DFT results

Ru (0001), bare, reaction Hf(NMe2)4 → Hf(NMe2)3* + NMe2* (Hf(NMe2)4 = tetrakis(dimethylamido)hafnium) at a full inhibitor layer of acetic acid (bound by AcOH → C2H3O2* + ½ H2; 7.6 per nm²), less one molecule per cell,, 1.57 nm² cell, gas at 10 Pa / transition-state theory on rev-vdW-DF2//r2SCAN+rVV10 (remark: not checked against measurements; a surface atom is drawn up, over an unknown barrier; from a constrained structure, not a true saddle; with estimated vibrations) / base-10 logarithm of the unimolecular rate constant from the adsorbed state in s⁻¹ at 250 °C -41.0
amorphous Al2O3 with 7.2 OH per 100 Å² of surface, reaction [C2H3O2]* + AlMe3 → Me* + [C2H3O2]AlMe2* (AlMe3 = trimethylaluminium) at a full inhibitor layer of acetic acid (bound by AcOH + OH* → C2H3O2* + H2O; 5.4 per nm²), 1.11 nm² cell, gas at 10 Pa / transition-state theory on HSE06-D3(BJ)//r2SCAN+rVV10 (remark: not checked against measurements; from a constrained structure, not a true saddle; one patch of a glass that a learned potential made; the reference layer relaxed to a lower form; the slab has a lower form; with estimated vibrations) / base-10 logarithm of the unimolecular rate constant from the adsorbed state in s⁻¹ at 250 °C -6.9
amorphous SiO2 with 4.1 OH per 100 Å² of surface, reaction [C4H7O2]* + HfCp(NMe2)3 → NMe2* + [C4H7O2]Hf(C5H5)(NMe2)2 (HfCp(NMe2)3 = (cyclopentadienyl)tris(dimethylamido)hafnium) at a full inhibitor layer of butanoic acid (bound by nPrCOOH + OH* → C4H7O2* + H2O; 3.4 per nm²), 1.45 nm² cell, gas at 10 Pa / transition-state theory on rev-vdW-DF2//r2SCAN+rVV10 (remark: not checked against measurements; from a constrained structure, not a true saddle; one patch of a glass that a learned potential made; the slab has a lower form; with estimated vibrations) / base-10 logarithm of the unimolecular rate constant from the adsorbed state in s⁻¹ at 250 °C -12.7
a-WO3 with 4.1 OH/nm² (W native oxide model), reaction butanal → C4H7O* + H* (by C-H scission), 1.46 nm² cell, gas at 10 Pa / transition-state theory on HSE06-D3(BJ)//r2SCAN+rVV10 (remark: r2SCAN+rVV10 missed its lab check on sticking probabilities; a higher saddle may lie on the way; an unconfirmed saddle; its electronic state is in doubt; one patch of a glass that a learned potential made; with estimated vibrations) / base-10 logarithm of the unimolecular rate constant from the adsorbed state in s⁻¹ at 250 °C -11.3
Co (0001), bare, reaction Hf(NMe2)4 → Hf(NMe2)3* + NMe2* (Hf(NMe2)4 = tetrakis(dimethylamido)hafnium) at a full inhibitor layer of acetylacetone (enol) (bound by Hacac → C5H7O2* + ½ H2; 2.7 per nm²), less one molecule per cell,, 1.47 nm² cell, gas at 10 Pa / transition-state theory on optB88-vdW//r2SCAN+rVV10 (remark: not checked against measurements; an unconfirmed saddle; the inhibitors move aside, over an unknown barrier; with estimated vibrations) / base-10 logarithm of the unimolecular rate constant from the adsorbed state in s⁻¹ at 250 °C 11.8
Cu (111), bare, reaction SiH3(NiPr2) → C6H16NSi* + H* (by C-H scission; SiH3(NiPr2) = (diisopropylamino)silane) at a full inhibitor layer of butanethiol (bound by BuSH → C4H9S* + ½ H2; 6.1 per nm²), 1.48 nm² cell, gas at 10 Pa / transition-state theory on optB88-vdW//r2SCAN+rVV10 (remark: not checked against measurements; a surface atom is drawn up, over an unknown barrier; from a constrained structure, not a true saddle; with estimated vibrations) / base-10 logarithm of the unimolecular rate constant from the adsorbed state in s⁻¹ at 250 °C -31.5
amorphous TiO2 with 4.1 OH per 100 Å² of surface, reaction Ru(tmm)(CO)3 → Ru(tmm)(CO)2* + CO (Ru(tmm)(CO)3 = tricarbonyl(trimethylenemethane)ruthenium) at a full inhibitor layer of ethanol (bound by EtOH + OH* → C2H5O* + H2O; 4.1 per nm²), less one molecule per cell,, 1.46 nm² cell, gas at 10 Pa / transition-state theory on HSE06-D3(BJ)//r2SCAN+rVV10 (remark: not checked against measurements; an unconfirmed saddle; one patch of a glass that a learned potential made; with estimated vibrations) / base-10 logarithm of the unimolecular rate constant from the adsorbed state in s⁻¹ at 250 °C -3.4
W (110), bare, reaction [C2H5O]* + HfCl4 → Cl* + [C2H5O]HfCl3 at a full inhibitor layer of ethanol (bound by EtOH → C2H5O* + ½ H2; 6.7 per nm²), less one molecule per cell,, 1.48 nm² cell, gas at 10 Pa / transition-state theory on rev-vdW-DF2//r2SCAN+rVV10 (remark: not checked against measurements; from a constrained structure, not a true saddle; the reference layer relaxed to a lower form; the top may be a constrained point on the way into the layer; with estimated vibrations) / base-10 logarithm of the unimolecular rate constant from the adsorbed state in s⁻¹ at 250 °C 0.2
amorphous HfO2 with 6.7 OH per 100 Å² of surface, reaction O-[C4H12NSi]* + HfCl4 → O-HfCl3* + [C4H12NSi]Cl at a full inhibitor layer of bis(dimethylamino)dimethylsilane (bound by SiMe2(NMe2)2 + H* → SiC4H12N* + C2H7N; 1.7 per nm²), less one molecule per cell,, 1.19 nm² cell, gas at 10 Pa / transition-state theory on HSE06-D3(BJ)//r2SCAN+rVV10 (remark: not checked against measurements; from a constrained structure, not a true saddle; one patch of a glass that a learned potential made; other bonds change too; with estimated vibrations) / base-10 logarithm of the unimolecular rate constant from the adsorbed state in s⁻¹ at 250 °C -6.9
amorphous Si3N4 with 4.3 NH2 and 4.3 NH per 100 Å² of surface, reaction Mo(CO)6 → MoC6O6(NH2)* (in which the surface's Si-N bond parts, with what it took from the surface in brackets) at a full inhibitor layer of methanesulfonic acid (bound by MeSO3H + NH2* → CH3SO3* + NH3; 3.4 per nm²), less one molecule per cell,, 1.16 nm² cell, gas at 10 Pa / transition-state theory on rev-vdW-DF2//r2SCAN+rVV10 (remark: not checked against measurements; its edge-sharing tetrahedra may be unusually reactive; one patch of a glass that a learned potential made; the slab has a lower form; with estimated vibrations) / base-10 logarithm of the unimolecular rate constant from the adsorbed state in s⁻¹ at 250 °C -8.0
bare TiN(100) slab, reaction MoOCl4 → MoOCl3* + Cl* at a full inhibitor layer of butanethiol (bound by BuSH → C4H9S* + ½ H2; 5.6 per nm²), 1.78 nm² cell, gas at 10 Pa / transition-state theory on rev-vdW-DF2//r2SCAN+rVV10 (remark: not checked against measurements; from a constrained structure, not a true saddle; its electronic state is in doubt; the adsorbed precursor is ionized, so this holds only at about one per cell; the inhibitors move aside, over an unknown barrier; the reference layer relaxed to a lower form; with estimated vibrations) / base-10 logarithm of the unimolecular rate constant from the adsorbed state in s⁻¹ at 400 °C -9.5
model of the native oxide film on cobalt, wurtzite CoO(0001) with bridging OH at a surface density of 5.7 nm⁻², reaction Ru(tmm)(CO)3 → C7H5O3Ru* + H* (by C-H scission, and then H2O leaves to the gas; Ru(tmm)(CO)3 = tricarbonyl(trimethylenemethane)ruthenium) at a full inhibitor layer of acetic acid (bound by AcOH + OH* → C2H3O2* + H2O; 5.7 per nm²), less one molecule per cell,, 1.40 nm² cell, gas at 10 Pa / transition-state theory on optB88-vdW//r2SCAN+rVV10 (remark: not checked against measurements; from a constrained structure, not a true saddle; the highest top is that of the by-product's leaving; the true top may be higher; this method nearly closes the oxide's gap; with estimated vibrations) / base-10 logarithm of the unimolecular rate constant from the adsorbed state in s⁻¹ at 250 °C -4.8
Si(100) (2×1) reconstructed surface with every dimer atom capped by one H, reaction HfCp(OMe)3 → Hf(C5H5)(OMe)2* + OMe* (opening one of the surface's Si-Si bonds; HfCp(OMe)3 = (cyclopentadienyl)trimethoxohafnium), 1.18 nm² cell, gas at 10 Pa / transition-state theory on HSE06-D3(BJ)//r2SCAN+rVV10 (remark: r2SCAN+rVV10 missed its lab check on sticking probabilities; a lower path may exist; with estimated vibrations) / base-10 logarithm of the unimolecular rate constant from the adsorbed state in s⁻¹ at 250 °C -9.2
Cu2O(100) with 5.6 bridging OH per nm² (a model of copper's native oxide), reaction HfCl4 → HfCl3* + Cl* (with one of the surface's OH pulled off it and onto the Hf), 1.43 nm² cell, gas at 10 Pa / transition-state theory on HSE06-D3(BJ)//r2SCAN+rVV10 (remark: r2SCAN+rVV10 missed its lab check on sticking probabilities; a lower path may exist) / base-10 logarithm of the unimolecular rate constant from the adsorbed state in s⁻¹ at 250 °C 7.1
bare C54-TiSi2(001), reaction Hf(NMe2)4 → C8H23HfN4* + H* (by C-H scission; Hf(NMe2)4 = tetrakis(dimethylamido)hafnium) at a full inhibitor layer of butylphosphonic acid (bound by BuPO3H2 → PC4H10O3* + H*; 3.8 per nm²), less one molecule per cell,, 1.57 nm² cell, gas at 10 Pa / transition-state theory on optB88-vdW//r2SCAN+rVV10 (remark: not checked against measurements; the slab has a lower form; with estimated vibrations) / base-10 logarithm of the unimolecular rate constant from the adsorbed state in s⁻¹ at 250 °C -2.2